Simulation summary

| Compound | Case | Theory | Remark | Result |
|---|---|---|---|---|
| added hydrogen atom in amorphous W$_4$N | single cell, lowest-energy site, W neighbors at 1.87, 1.87 and 1.94 Å, no ZPE | PBEsol on rescaled r2SCAN geometries | not checked against measurements; a learned potential made the glass | solution energy at the most stable site (per atom, from H2 gas) -0.38 eV |
| added carbon atom in amorphous W$_{64}$B$_{20}$N$_{16}$ | mean of the supercells, without zero-point correction | RPBE on rescaled r2SCAN geometries | not checked against measurements; a cell of the glass isn't fully settled; a site's energy may be too low, if the glass itself settled; a most stable site has a host atom moved to another place, and a lower one may have been missed; a learned potential made the glass | solution energy at the most stable site (per atom, from diamond) -0.34 eV |
| added oxygen atom in amorphous Ni$_{55}$W$_{45}$ | one cell, lowest-energy site, 5 × W at 2.02, 2.07, 2.09, 2.12, 2.20 Å, zero-point energy not included | PBEsol on rescaled r2SCAN geometries | not checked against measurements; a learned potential made the glass | solution energy at the most stable site (per atom, from triplet O2 gas) -2.40 eV |
| added carbon atom in amorphous Ta$_{75}$Si$_{25}$ | one cell, lowest-energy site, Ta neighbor distances 2.15, 2.16, 2.17, 2.18, 2.28, 2.36 Å, no zero-point correction | PBEsol on rescaled r2SCAN geometries | not checked against measurements; the glass itself settled at a site, which makes this unsure; a most stable site has a host atom moved to another place, and a lower one may have been missed; a learned potential made the glass | solution energy at the most stable site (per atom, from diamond) -1.91 eV |
| added oxygen atom in amorphous Ni$_{60}$Nb$_{40}$ | one cell, lowest-energy site, Nb neighbor distances 2.14, 2.18, 2.25, 2.26, 2.26, 2.72 Å, no zero-point correction | RPBE on rescaled r2SCAN geometries | not checked against measurements; a most stable site has a host atom moved to another place, and a lower one may have been missed; a learned potential made the glass | solution energy at the most stable site (per atom, from triplet O2 gas) -3.03 eV |
| added bromine atom in amorphous W$_2$N | mean of the supercells, without zero-point correction | PBEsol on rescaled r2SCAN geometries | not checked against measurements; the glass itself settled at a site, which makes this unsure; a most stable site has a host atom moved to another place, and a lower one may have been missed; a site's energy may be too low, if the glass itself settled; a learned potential made the glass | solution energy at the most stable site (per atom, from Br2 gas) 0.67 eV |
| an extra B atom in amorphous W2N | in one cell, at the most stable site, with nearby atoms W 2.23, W 2.23, W 2.24, W 2.25, W 2.29, W 2.36, W 2.53 Å away, without zero-point energy | PBEsol on rescaled r2SCAN geometries | not checked against measurements; a learned potential made the glass | solution energy at the most stable site (per atom, from α-rhombohedral B) -2.09 eV |
| added bromine atom in amorphous TaN | in one cell, at the most stable site, with nearby atoms Ta 2.55, N 2.81, N 2.84, N 2.86, Ta 2.86, Ta 2.92, Ta 3.00, Ta 3.06, Ta 3.14 Å away, without zero-point energy | r²SCAN | not checked against measurements; a learned potential made the glass | solution energy at the most stable site (per atom, from Br2 gas) 0.06 eV |